First-principles data

Ga-Zn-O in the amorphous phase (Ga:Zn at. ratio 1:5), Zn atom (neighbours O at 1.96, 2.03 and 2.03 Å; H at 1.65 Å; nearest metal Zn at 2.77 Å; 1.65 Å from the defect) at interstitial H (charge -1; as H on metal; nearest metals Zn at 1.6 Å, Zn at 1.8 Å, Zn at 2.6 Å, Ga at 2.9 Å and Zn at 3.2 Å) by DFT (r2SCAN) (remark: not checked against measurements; a learned potential made the glass; usually not the lowest form at this charge; without the cell's charged background, about 0.2 eV higher per unit of positive charge; with the core hole its sign may differ) -> Zn 1s binding energy shift in the initial-state approximation, relative to the Zn mean in the pristine film 0.58 eV, initial-state chemical shift of the Zn 1s XPS binding energy from the same atom's defect-free value -0.66 eV
reduced-density amorphous InGaZnO4 (ρ = 5.53 g cm⁻³), Zn atom (bonded to 3 O; to 4 O without the defect; 1.69 Å from the defect) at an O vacancy holding one H (charge -1; as H on metal; the missing O was bonded to 2 In and 1 Zn; nearest metals Zn at 1.7 Å, In at 1.7 Å, In at 2.3 Å, Zn at 3.2 Å and In at 3.3 Å) by DFT (r2SCAN) (remark: not checked against measurements; a learned potential made the glass; metals trap two of the electrons, and in HSE06 such forms are almost never as stable as charge +1; without the cell's charged background, about 0.2 eV higher per unit of positive charge; with the core hole its sign may differ) -> Zn 1s binding energy shift in the initial-state approximation, relative to the Zn mean in the pristine film 0.67 eV, initial-state chemical shift of the Zn 1s XPS binding energy from the same atom's defect-free value 0.63 eV